{"compound": "α-cristobalite SiO2(101) with 4.9 F per nm²", "system": "etch step (*O)2SiF2 + Cl(g) → (*O)SiClF2 + *O• (Cl• breaking the Si-O back bond, from the Si side; once the site has reacted with 1 HF), 1.63 nm² cell", "method": "transition-state theory on RPBE//r2SCAN+rVV10", "remark": "r2SCAN+rVV10 missed its lab check on barriers; semilocal DFT tends to lower or remove radicals' barriers; without the halogen atom's spin-orbit coupling", "log10 of the rate of crossing the barrier in s⁻¹ (from the gas at 1 Torr, per free site, 25 °C)": -16.1, "log10 of the rate of crossing the barrier in s⁻¹ (from the gas at 1 Torr, per free site, 250 °C)": -7.3, "log10 of the rate of crossing the barrier in s⁻¹ (from the gas at 1 Torr, per free site, 600 °C)": -2.5}
{"compound": "F-covered Si(100)-p(2×1) with all dimers doubly occupied (one F per dimer Si)", "system": "surface Si atom (bonded to H and 3 Si; 1.5 Å below the adsorbate-free surface's top heavy atom) beside reacted SiH3(NMe2) (split into C2H8FNSi (with F from the slab, with no bond to the surface) and H (on Si)), coverage 0.85 per nm²", "method": "r2SCAN+rVV10", "remark": "other products may be lower", "bond length Si-H [Å]": 1.49, "shortest bond length Si-Si [Å]": 2.35, "longest bond length Si-Si [Å]": 2.41}
{"compound": "clean alpha-Al₂O₃ (1-102)", "system": "ordered monolayer of the phosphonic acid C6H7O3P (R-PO(OH)2 → RPO3H* + H*, R = phenyl, H* on a surface anion)", "method": "optB88-vdW on rev-vdW-DF2 geometries", "remark": "not checked against measurements; a small difference, which magnifies errors; at one density or more, protons moved, so the layer isn't quite the equation's product", "reaction energy per added molecule (on going from 2.74 to 4.11 per nm², negative if favourable) [eV]": -4.8}
{"compound": "Al1 N1", "system": "technetium substitutional on aluminum, net spin 5 μB at charge -1 and 4 μB at charge -2", "method": "r2SCAN + one-dimensional multiphonon theory with HSE06 coupling", "remark": "such values missed their lab check badly, and real capture can be far faster", "direct multiphonon capture cross-section at 300 K (electron capture at charge -1) [cm²]": 6.6e-18}
{"compound": "monoclinic HfO2", "space_group": "P21/c", "system": "Al on Hf's site next to interstitial Cu, charge -1, spin 1/2, about C1 symmetry", "method": "PBEsol on HSE06 geometries", "remark": "this charge is never the stable one", "net spin on all the Al atoms [electrons]": 0.00, "net spin on all the Cu atoms [electrons]": 0.25, "net spin on all the Hf atoms [electrons]": 0.37, "net spin on all the O atoms [electrons]": 0.38}
{"compound": "monoclinic ZrO₂", "system": "lanthanum substitutional on zirconium paired with a tantalum substitutional on zirconium, in its lowest form at each charge", "method": "HSE06", "remark": "the supercell may bias an open shell's anisotropy; it may have changed its form; not checked against measurements", "change in formation energy at -2% biaxial strain in the (001) plane (charge -1, Fermi level at the valence band top) [meV]": 425}
{"compound": "P/Ir(211) (stepped surface)", "system": "1.4 P atoms/nm², most stable site", "method": "rev-vdW-DF2", "height of P above the clean surface's top atoms [Å]": 0.57, "distance from P to the nearest Ir [Å]": 2.42, "Bader charge of P [e]": 0.12}
{"compound": "gaseous [ZnBr2]2", "system": "name: zinc dibromide dimer", "method": "binary-encounter-Bethe (BEB) theory on Hartree-Fock orbitals with an ωB97M-V threshold", "remark": "this method missed its lab check", "peak total electron-impact ionization cross section [Å²]": 19.4}
{"compound": "fluorinated wurtzite-phase ZnO(10-10) carrying 11.9 F/nm²", "system": "F atom (bonded to 2 Zn of the surface) of reacted ClF3 (split into ClF2 (on O and Zn) and F (on Zn)), coverage 0.75 per nm²", "method": "r2SCAN ΔSCF on r2SCAN+rVV10 geometries", "remark": "not checked against measurements; the surface is metastable, as it has a lower form; other products may be lower", "core-level F 1s binding-energy shift (relative to F bonded to Cl in gaseous ClF3, a mean over 3 such atoms) [eV]": -1.88, "initial-state part of the F 1s shift (relative to F bonded to Cl in gaseous ClF3, a mean over 3 such atoms) [eV]": -0.13, "final-state (screening) part of the F 1s shift (relative to F bonded to Cl in gaseous ClF3, a mean over 3 such atoms) [eV]": -1.75}
{"compound": "added In atom in a-Ta₃N₅", "system": "charge +1, Fermi level at mid-gap, mean over cells' lowest sites", "method": "DD-PBE0 on r2SCAN geometries", "remark": "not checked against measurements; a learned potential made the glass; charge or spin leaves the guest in some cells", "solution energy (against a free In atom) [eV]": -2.54}
{"compound": "clean TiN(100)", "system": "surface N atom (bonded to 5 Ti, and to W of the adsorbate; level with the adsorbate-free surface's top heavy atom) beside the adsorbed product of the step W(NtBu)2(NMe2)2 → W(NtBu)2(NMe2)* + NMe2*, coverage 0.86 per nm²", "method": "RPBE ΔSCF on r2SCAN+rVV10 geometries", "remark": "its lab check passed, but had no case like this; the product may have lower forms", "core-level N 1s binding energy (from the Fermi level, calibrated to one measured line) [eV]": 397.72, "core-level N 1s binding-energy shift (relative to the substrate's own line) [eV]": 0.50}
{"compound": "Mo(CO)₆/SiHCl₃/H₂ thermal ALD of MoSi₂ on Mo/Si-terminated tetragonal MoSi₂(110)", "system": "doses: 10 Pa for 2 s then 100 Pa for 10 s then 100 Pa for 10 s, with 5 s purges", "method": "a mean-field microkinetic model on optB88-vdW//rev-vdW-DF2 (worse than guessing on published processes)", "remark": "this model missed its lab check; growth from the precursor alone may be false; the model has no sink for the precursor's carbon, so any that stays limits growth; some by-products' volatility is assumed; unlimited, CVD-like growth from an endless supply of gas, with solid C favoured; the amount may depend on the film's assumed reach; the precursor alone deposits more if its residues can form a compound", "net Mo growth per cycle (400 °C) [atoms/nm²]": 88, "net Si growth per cycle (400 °C) [atoms/nm²]": 180}
{"compound": "tetragonal Al3 Ru2", "space_group": "#139", "system": "vacancy-mediated migration of iridium, on Al's site, paired with a vacancy of Al", "method": "RPBE on r2SCAN geometries", "remark": "not checked against measurements; an upper bound; activation energies built on it missed their lab check", "migration barrier (within the (001) plane) [eV]": 1.29, "upper bound on the migration barrier (in all three dimensions) [eV]": 2.77, "top of the highest hop in which the guest moves (above the lowest guest-vacancy pair) [eV]": 0.63}
{"compound": "interstitial H near the interface of amorphous Al2O3 on monolayer MoS2", "system": "5.7 Å into the amorphous Al2O3 from interface 2, bonded to 1 O at charge +1, bonded to 2 Al at charge -1", "method": "TASK", "remark": "one site in one model; one charge is only metastable; the same calculation in HSE06 missed its lab check", "transition level above valence band of monolayer MoS2 (0/-1) [eV]": -0.18}
{"compound": "(110) CuCl surface", "system": "ligand transfer Cl* + HCOOH → HCOO* + HCl, which hands HCOO to a top Cu atom (originally bonded to 3 Cl), 1.60 nm² cell", "method": "transition-state theory on r2SCAN+rVV10", "remark": "this method missed its lab check on barriers; a lower path may exist; the whole slab distorted, so it may not be the real surface", "log10 of the rate of crossing the barrier in s⁻¹ (from the gas at 1 Torr, per free site, 150 °C)": -5.1, "log10 of the rate of crossing the barrier in s⁻¹ (from the gas at 1 Torr, per free site, 250 °C)": -3.9, "log10 of the rate of crossing the barrier in s⁻¹ (from the gas at 1 Torr, per free site, 350 °C)": -3.1, "log10 of the rate constant of crossing the barrier in s⁻¹ (from the adsorbed state, 150 °C)": -1.3, "log10 of the rate constant of crossing the barrier in s⁻¹ (from the adsorbed state, 250 °C)": 1.3, "log10 of the rate constant of crossing the barrier in s⁻¹ (from the adsorbed state, 350 °C)": 3.0}
{"compound": "Ga1 N1", "system": "boron substitutional on gallium paired with a manganese substitutional on gallium, charge +2, Cs symmetry, local vibrational mode: the 6th highest of 8 found about its light atoms, in a phonon gap", "method": "r2SCAN", "share of the mode's kinetic energy (on the defect's B)": 0.26, "share of the mode's kinetic energy (on an N 1.53 Å from the defect's B, the highest in share of 3 such)": 0.22, "share of the mode's kinetic energy (on an N 1.53 Å from the defect's B, the 2nd highest in share of 3 such)": 0.16, "share of the mode's kinetic energy (on an N 1.53 Å from the defect's B, the 3rd highest in share of 3 such)": 0.15, "angle of the motion from the c axis (for the defect's B) [degrees]": 33}